Computed values

CsScTe2 (R-3m) / DFT-PBEsol (remark: doubtful) / static dielectric constant ε0: 17
SrSiO3 (strontium metasilicate) (#221) / DFT-PBEsol / static dielectric constant ε0: 20 [experiment: SrSiO3 (C2/c): static permittivity 7 (approximate value)]
Y2O3 (yttrium sesquioxide) (#60), pressure: 10 GPa / DFT-PBEsol / static dielectric constant ε0: 18 [experiment: Y2O3 (Ia-3): static permittivity 15 (gate dielectric)]
NaAlS2 (sodium aluminum sulfide) (#119) / DFT-PBEsol / static dielectric constant ε0: 12
CaSc2TiO6 (calcium scandium titanium oxide) (#148), at the lattice parameters of CaSc2HfO6 / DFT-PBEsol / static dielectric constant ε0: 35
K2MgCdP2 (potassium magnesium cadmium phosphide) (#115) / DFT-PBEsol (remark: doubtful) / static dielectric constant ε0: 13
MgAg2SiSe2S2 (Pc) / DFT (r2SCAN) / static dielectric constant ε0: 8
LiPbCl3 (Pm) / DFT (r2SCAN) / static dielectric constant ε0: 12
Ag2ScInS4 (I-4), +1.2% shear strain between [001] and [100] / DFT-PBEsol / static dielectric constant ε0: 10
BaSrMgMoO6 (F-43m), at 20 GPa / DFT (r2SCAN) / static dielectric constant ε0: 18
RbK5OTe2 (#107) / r2SCAN+D3(BJ)-ATM / static dielectric constant ε0: 8
AgAlS2 (silver thioaluminate) (#115) / DFT-PBEsol / static dielectric constant ε0: 8